DFT results

* InGaAl2P4 [Cm]: PET-OMat-S (machine-learned potential) volume per atom 22.1 Å3/atom
* BaSrZrTiO6 [F-43m]: DFT (r2SCAN) volume per atom 13.4 Å3/atom
* Al4NP3 [P-43m]: DFT (PBEsol) volume per atom 17.4 Å3/atom
* AlGaP2 [Cm]: revPBE+D3(BJ) volume per atom 19.9 Å3/atom